optB88-vdW//rev-vdW-DF2 gives scission of surface-bound CC(O)CHCO into surface-bound OCCHCO and a carbon adatom on Ru(10-11) (remark: not checked against measurements) a reaction energy (each species adsorbed separately) of -0.82 eV. HSE06-D3(BJ)//r2SCAN+rVV10 predicts that the reaction O-H* + HfCp(NMe2)3 → O-Hf(C5H5)(NMe2)2* + HNMe2 (HfCp(NMe2)3 = (cyclopentadienyl)tris(dimethylamido)hafnium) at a full inhibitor layer of acetic acid (bound by AcOH + OH* → C2H3O2* + H2O; 6.7 per nm²), less one molecule per cell, on a-HfO2 slab with 6.7 surface OH per nm² (1.19 nm² supercell) (remark: not checked against measurements; a surface atom is drawn up, over an unknown barrier; one patch of a glass that a learned potential made; other bonds change too) has a reaction energy (from the separated reactants to the adsorbed products) of -0.80 eV. RPBE//r2SCAN+rVV10 predicts that the reaction HfCl4 → HfCl3* + Cl* (dissociative adsorption) on molybdenum (110) surface with half a monolayer of oxygen adsorbed in three-fold hollows in a (2×1) pattern (1.12 nm² surface cell) (remark: not checked against measurements; other bonds change too) has a reaction energy (from the separated reactants to the product) of -0.23 eV. rev-vdW-DF2//r2SCAN+rVV10 gives the reaction [C2H5O]* + MoOCl4 → Cl* + [C2H5O]MoOCl3 at a full inhibitor layer of ethanol (bound by EtOH + OH* → C2H5O* + H2O; 3.4 per nm²) on a-SiO2 slab with 4.1 surface OH per nm² (1.45 nm² supercell) (remark: not checked against measurements; one patch of a glass that a learned potential made; the slab has a lower form) a reaction energy (from the separated reactants to the adsorbed products) of -0.37 eV and a reaction energy (from the separated reactants to the separated products) of 0.03 eV. r2SCAN+rVV10//rev-vdW-DF2 gives CH3CH2CH2CH_ads → CH3CH2CH2C_ads + H_ads on aluminum-terminated RuAl(100) (remark: not checked against measurements) a reaction energy (each species adsorbed separately) of 0.81 eV. optB88-vdW//rev-vdW-DF2 predicts that the surface reaction N(CH3)2* + O* ⟶ CH3NCH2* + OH* on the Cu(111) slab (remark: not checked against measurements) has a reaction energy (each species adsorbed separately) of -0.39 eV. rev-vdW-DF2 predicts that Al(CH3)3* + RhF6* → Al(CH3)3F* + RhF5* on Rh(111) (remark: this method puts whole depositions too far uphill; a bond is so stretched that an adsorbate may be little more than its pieces; a pose with a barely broken bond is lower) has a reaction energy (each species adsorbed separately) of -1.33 eV. optB88-vdW//r2SCAN+rVV10 predicts that the reaction [C5H7O2]* + MoOF4 → F* + [C5H7O2]MoOF3* at a full inhibitor layer of acetylacetone (enol) (bound by Hacac → C5H7O2* + ½ H2; 2.7 per nm²) on bare W(110) (1.48 nm² cell) (remark: not checked against measurements) has a reaction energy (from the separated reactants to the adsorbed products) of -0.16 eV. RPBE//rev-vdW-DF2 predicts that the reaction Ir(acac)(CO)2* + O* → Ir(CH3C(O)CC(CH3)O)(CO)2* + OH* on Ir(111) (acac: acetylacetonate) (remark: this method puts whole depositions too far uphill) has a reaction energy (each species adsorbed separately) of 0.51 eV. optB88-vdW//rev-vdW-DF2 gives SiHF3* → SiHF2* + F* on the Si-terminated C54-TiSi2(111) surface (remark: not checked against measurements; a pose with a barely broken bond is lower) a reaction energy (each species adsorbed separately) of 0.11 eV.